r2SCAN+rVV10 predicts that VTe₂ (space group C2/m, No. 12) has a mass density of 6.55 g/cm^3, a formation energy with respect to competing phases of 99 meV atom⁻¹, a cohesive energy Ec of 3.76 eV/atom and a Fermi-level density of states of 0.47 per eV per atom.
r²SCAN predicts that Y₃Hf₂N₅ (space group C2/m, No. 12) has a G-modulus of 156 GPa and an elastic modulus of 375 GPa.